Computed values

crystal, system, theory, remark, "C–H distance in the transition state, breaking bond [Å]", "imaginary frequency of the transition state (magnitude, rigid slab) [cm-1]", net charge on the adsorbate at the saddle point (Bader partitioning) [e], ΔE_ZPE‡ for the forward reaction [eV]
the reaction CH4* → CH3* + H* on Mo(110) precovered with 5.3 CH3 per nm², 1.12 nm² cell, rev-vdW-DF2, "the barrier may be too high, as the path starts above the reactants' lowest state", 1.50, 1064, -0.39, -0.14
dissociation of adsorbed acac into adsorbed CH₃C(O)CC(CH₃)O and H on Ir(111), acac: acetylacetonate, rev-vdW-DF2, -, 1.48, 728, -0.42, -0.13